DFT results

formula & space group & functional & field gradient Vzz (Zr) [×10²¹ V/m²] & field gradient's asymmetry (Zr) & quadrupole coupling size (Zr) [MHz] & highest NQR line (Zr) [MHz] & field gradient Vzz (Cu) [×10²¹ V/m²] & field gradient's asymmetry (Cu) \\
\hline
CuZrSi & #129 & r2SCAN & 0.72 & 0.00 & 3.07 & 0.921 & -0.89 & 0.00 \\